Simulation summary

SnLu₄Ge₃O₁₄ (No. 166) / r²SCAN / reciprocal of the direction-averaged inverse hole effective mass: 1.543 m_0 / median optical transition energy: 10.14 eV / mixing enthalpy with respect to Fd3̄m Lu₂Sn₂O₇ and Fd3̄m Lu₂Ge₂O₇: 3.236 meV/atom
Bi₃Ca₃As₂PSeS₂ (No. 1) / r²SCAN / reciprocal of the direction-averaged inverse hole effective mass: 0.455 m_0 / isotropic shear modulus μ (Hill approximation): 33.77 GPa / Young's modulus E in the Hill approximation: 83.63 GPa / mixing enthalpy with respect to Cm Ca₃Bi₃As₂PS₃ and Cm Ca₃Bi₃As₂PSe₃: 2.106 meV/atom / ν (Hill average): 0.238 / longitudinal wave velocity of the polycrystalline aggregate: 4.153 km/s
KNaCu2Te2 (P-3m1) / SCAN+rVV10 / reciprocal of the direction-averaged inverse hole effective mass: 0.182 m_0
TiSc₂O₅ (No. 63) / PBEsol / reciprocal of the direction-averaged inverse hole effective mass: 1.379 m_0 / isotropic shear modulus μ (Hill approximation): 66.33 GPa / Young's modulus E in the Hill approximation: 176.4 GPa / ν (Hill average): 0.330 / longitudinal wave velocity of the polycrystalline aggregate: 8.445 km/s
Ca₄GeTe₅ (No. 79) / TASK / reciprocal of the direction-averaged inverse hole effective mass: 0.893 m_0
CaCd2TeO6 (R3) / r²SCAN / reciprocal of the direction-averaged inverse hole effective mass: 3.393 m_0
CdMgTe₂ (No. 122) / r²SCAN / reciprocal of the direction-averaged inverse hole effective mass: 0.350 m_0 / isotropic shear modulus μ (Hill approximation): 13.75 GPa / Young's modulus E in the Hill approximation: 36.89 GPa / elastic stiffness c11: 49.58 GPa / elastic stiffness c12: 33.10 GPa / elastic stiffness c13: 33.21 GPa
BiIr₂SbSe₂ (No. 4) / r²SCAN / reciprocal of the direction-averaged inverse hole effective mass: 0.373 m_0 / median optical transition energy: 3.247 eV / mixing enthalpy with respect to P213 IrBiSe and P213 IrSbSe: 5.485 meV/atom
GaAl₅In₂Te₃SeS₄ (No. 8) / r2SCAN+D3(BJ) / reciprocal of the direction-averaged inverse hole effective mass: 0.371 m_0 / mixing enthalpy with respect to Cm In₂Al₅GaTe₄S₄ and Cm In₂Al₅GaSe₄S₄: 4.744 meV/atom
Ga2AlPAs2 (Imm2) / PBEsol / reciprocal of the direction-averaged inverse hole effective mass: 0.186 m_0 / isotropic shear modulus μ (Hill approximation): 44.47 GPa / Young's modulus E in the Hill approximation: 111.5 GPa / ν (Hill average): 0.254 / Vickers hardness (empirical model): 6.715 GPa
As₂Te₂S (No. 12) / rev-vdW-DF2 (remark: doubtful: the gap is so narrow that the bands may be inverted) / reciprocal of the direction-averaged inverse hole effective mass: 0.103 m_0
ZnCdMg₂Se₄ (No. 8) / r2SCAN+D3(BJ) / reciprocal of the direction-averaged inverse hole effective mass: 0.454 m_0
RhIn₃Na₄Se₈ (No. 166) / rev-vdW-DF2 (remark: doubtful) / reciprocal of the direction-averaged inverse hole effective mass: 1.005 m_0
Ga₂RaBr₆ (No. 146), sheet, 1L nanosheet / r2SCAN+D3(BJ) / reciprocal of the direction-averaged inverse hole effective mass: 7.707 m_0
AuNa₂Rb₃Sb₂ (No. 166) / MS-PBEl / reciprocal of the direction-averaged inverse hole effective mass: 0.554 m_0
SnIn₂CdAs₄ (No. 121) / TASK / reciprocal of the direction-averaged inverse hole effective mass: 0.083 m_0
Cd₃Mg₂SeSTe₃ (No. 20) / r²SCAN / reciprocal of the direction-averaged inverse hole effective mass: 0.396 m_0 / mixing enthalpy with respect to I4̄m2 Mg₂Cd₃Se₂Te₃ and I4̄m2 Mg₂Cd₃S₂Te₃: 0.401 meV/atom
Cs2Ti2TeSe3 (P1) / PBEsol (remark: doubtful: the gap is so narrow that the bands may be inverted) / reciprocal of the direction-averaged inverse hole effective mass: 2.852 m_0
TiHf₃S₃Se₅ (No. 6), sheet, 2 layers thick / r2SCAN+rVV10 / reciprocal of the direction-averaged inverse hole effective mass: 0.187 m_0
Mg₃CdS₃Se (No. 38) / r²SCAN / reciprocal of the direction-averaged inverse hole effective mass: 0.544 m_0
Cd₇ZnS₈ (No. 8) / BLYP / reciprocal of the direction-averaged inverse hole effective mass: 0.375 m_0
WMoSSe3 (Pmc21) / LDA / reciprocal of the direction-averaged inverse hole effective mass: 0.904 m_0
Be₃Ba₃As₂PH₃ (No. 146) / PBEsol (remark: doubtful: two programs disagree under PBEsol) / reciprocal of the direction-averaged inverse hole effective mass: 2.286 m_0
In₂TeSe (No. 8) / r2SCAN+D4 / reciprocal of the direction-averaged inverse hole effective mass: 0.259 m_0